crystal & symmetry & functional & result \\
\hline
C$_{14}$H$_{12}$ClNO & Pc, #7 & r²SCAN+rVV10 & magnitude of C$_Q$(N) 3.65 MHz; max. NQR freq. (N) 2.80 MHz; electric field gradient (EFG) V$_{zz}$ at chlorine nuclei 34.8 ×10²¹ V/m²; asymmetry parameter of the electric field gradient at Cl 0.09; magnitude of C$_Q$(Cl) 68.8 MHz; max. NQR freq. (Cl) 34.5 MHz \\
ScMgZrRu & P4mm & DFT-r2SCAN & magnitude of C$_Q$(Mg) 2.18 MHz; max. NQR freq. (Mg) 0.653 MHz; electric field gradient (EFG) V$_{zz}$ at zirconium nuclei 3.38 ×10²¹ V/m²; asymmetry parameter of the electric field gradient at Zr 0.00; magnitude of C$_Q$(Zr) 14.4 MHz; max. NQR freq. (Zr) 4.32 MHz \\
CuHfRbSe$_3$ & P2$_1$/m, #11 & r²SCAN+rVV10 & magnitude of C$_Q$(Cu) 11.3 MHz; max. NQR freq. (Cu) 5.64 MHz; electric field gradient (EFG) V$_{zz}$ at hafnium nuclei -8.76 ×10²¹ V/m²; asymmetry parameter of the electric field gradient at Hf 0.36; magnitude of C$_Q$(Hf) 713 MHz; max. NQR freq. (Hf) 151 MHz \\
GeLi$_2$O$_2$S$_2$Yb & C2, #5 & DFT-r2SCAN & magnitude of C$_Q$(Ge) 17.5 MHz; max. NQR freq. (Ge) 2.84 MHz; electric field gradient (EFG) V$_{zz}$ at oxygen nuclei 8.36 ×10²¹ V/m²; asymmetry parameter of the electric field gradient at O 0.09; magnitude of C$_Q$(O) 5.17 MHz; max. NQR freq. (O) 1.55 MHz \\
orthorhombic BF$_4$K & - & DFT-r2SCAN & magnitude of C$_Q$(B) 0.122 MHz; max. NQR freq. (B) 0.068 MHz \\
CuNb$_2$Sn & P4/mmm, #123 & DFT-r2SCAN & magnitude of C$_Q$(Cu) 26.4 MHz; max. NQR freq. (Cu) 13.2 MHz; electric field gradient (EFG) V$_{zz}$ at tin nuclei -13.0 ×10²¹ V/m²; asymmetry parameter of the electric field gradient at Sn 0.00 \\
Cr$_2$NRu$_2$ & R-3m, #166 & DFT-r2SCAN & magnitude of C$_Q$(Ru) 10.8 MHz; max. NQR freq. (Ru) 2.87 MHz; electric field gradient (EFG) V$_{zz}$ at nitrogen nuclei 0.56 ×10²¹ V/m²; asymmetry parameter of the electric field gradient at N 0.29; magnitude of C$_Q$(N) 0.276 MHz; max. NQR freq. (N) 0.227 MHz \\
MgNi$_4$Sn$_3$Sr$_2$ & P-4m2, #115 & DFT-r2SCAN & magnitude of C$_Q$(Mg) 4.86 MHz; max. NQR freq. (Mg) 1.46 MHz \\
CaGeSr & P-62m, #189 & DFT-r2SCAN & magnitude of C$_Q$(Ca) 1.40 MHz; max. NQR freq. (Ca) 0.298 MHz \\
GaNi$_9$Sr$_2$ & Cmmm, #65 & DFT-r2SCAN & magnitude of C$_Q$(Ga) 36.7 MHz; max. NQR freq. (Ga) 19.4 MHz \\
Bi$_2$MoTi$_8$ & C2/m, #12 & DFT-r2SCAN & magnitude of C$_Q$(Bi) 145 MHz; max. NQR freq. (Bi) 23.9 MHz \\
Bi$_2$Pt$_3$Sb$_2$ & P2$_1$/c, #14 & DFT-r2SCAN & magnitude of C$_Q$(Sb) 157 MHz; max. NQR freq. (Sb) 45.6 MHz \\